Computed values

## cassiterite (SnO<sub>2</sub>), (001) in-plane biaxial strain of +3%
HSE06@PBE results
calculated band gap: 2.44 eV
experimental value: SnO2 (P42/mnm): band gap 3.6 eV (n-type)

## rocksalt CaS, ε_[001] = +1.2%, uniaxial
PBEsol on HSE06 bands + SOC results
electron mobility at 300 K (mean over directions): 77.88 cm²/(V s)
electron mobility at 300 K (along the stress): 79.78 cm²/(V s)
electron mobility at 300 K (across the stress, on average): 76.93 cm²/(V s)

## alpha-Sn, (001) in-plane biaxial strain of -3%
PBE+SOC results
density of states within about 0.2 eV of the Fermi level: 0.071 states/eV per atom

## TaMo3N4 (P-6m2)
DFT (PBEsol) results
volume: 10.0 Å³ per atom